- Cu Σ9(114) GB with S substituted at the compressed site: r²SCAN GB segregation energy E_seg per defect -0.0714 eV, excess volume 0.883 Å
- (11-24) Ru GB with S solute occupying the substitutional site with less free volume: PET-MAD (a learned potential) GB segregation energy E_seg per defect -0.601 eV, grain boundary energy per unit area 1.40 J m⁻², excess volume 0.685 Å
- a Σ17(410) grain boundary in Cu with C in hole 1 and C in hole 2 and C in hole 3 and C for its roomy atom: PET-MAD (a learned potential) GB segregation energy E_seg per defect -0.909 eV, grain boundary energy per unit area -1.25 J m⁻², excess volume 0.983 Å